{"formula": "Ti2In", "sg": "P63/mmc", "case": "non-spin-polarized", "xc": "DFT-r2SCAN", "formation energy per atom [eV/atom]": -0.18}
{"formula": "Fe15O16", "sg": "P1", "xc": "r2SCAN+U", "density [g/cm^3]": 5.59, "formation energy with respect to competing phases [meV atom⁻¹]": 36}
{"formula": "V3Se4", "sg": "C2/m", "xc": "r2SCAN+rVV10", "magnetic moment per atom [μB per atom]": 0.00}
{"formula": "LiSrAsO4", "sg": "P61", "xc": "DFT-r2SCAN", "density [g/cm^3]": 4.06, "formation energy with respect to competing phases [meV atom⁻¹]": 12, "crystal binding energy relative to isolated atoms [eV/atom]": 4.86}
{"formula": "Ba3RuO6", "sg": "P21/c", "xc": "DFT-r2SCAN", "remark": "the magnetic order is undecided", "maximum local magnetic moment [μ_B]": 1.07, "saturation magnetic polarisation J_s [T]": 0.14, "lowest energy among non-FM spin configurations, referenced to FM [meV per magnetic atom]": -2}
{"formula": "RbCoCrF6", "sg": "C2/m", "xc": "derived from the RPA on the spins' coupling (on r2SCAN+U's orbitals)", "RPA stabilisation of the most favourable antiparallel state with respect to the ferromagnet [meV per magnetic atom]": 6}
{"formula": "KC6O3NH4", "sg": "P21/c", "xc": "HSE06+D3", "calculated smallest direct gap [eV]": 4.26, "density [g/cm^3]": 1.90, "formation energy with respect to competing phases [meV atom⁻¹]": 175}
{"formula": "double perovskite Sr2LuNbO6", "xc": "DD-r2SCANH with spin-orbit coupling", "calculated electronic band gap [eV]": 5.75}
{"formula": "Zr3Cu3O", "sg": "Fd-3m", "xc": "DFT-r2SCAN", "formation energy per atom [eV/atom]": -0.92}
{"formula": "V2MnNi", "sg": "Fm-3m", "xc": "DFT-r2SCAN", "magnetic moment per atom [μB per atom]": 0.64}
{"formula": "C2H6SeSCl2", "sg": "Cm", "xc": "r2SCAN+rVV10", "V/N [Å³/atom]": 14.0}
{"formula": "CsLiZnTe2", "sg": "I-4m2", "xc": "derived from the RPA on the volume (on r2SCAN's orbitals)", "ρ_RPA [g/cm^3]": 4.971}
{"formula": "MgNi3Si2", "sg": "P63/mmc", "xc": "DFT-r2SCAN", "V/N [Å³/atom]": 12.2}
{"formula": "Sr2MnSn2O8", "sg": "C2/m", "xc": "derived from the RPA on the spins' coupling (on r2SCAN+U's orbitals)", "RPA stabilisation of the most favourable antiparallel state with respect to the ferromagnet [meV per magnetic atom]": 6.4}
{"formula": "Ga4GeSb2Se", "sg": "I-42m", "xc": "DFT-r2SCAN", "formation energy per atom [eV/atom]": -0.27}
{"formula": "arsenopyrite (FeAsS)", "xc": "r2SCANh", "calculated smallest direct gap [eV]": 1.65, "calculated E_gap with SO coupling [eV]": 1.37, "density [g/cm^3]": 6.41, "formation energy with respect to competing phases [meV atom⁻¹]": 196, "measured": "band gap 0.78 eV, density 6 g/cm³ (arsenopyrite)"}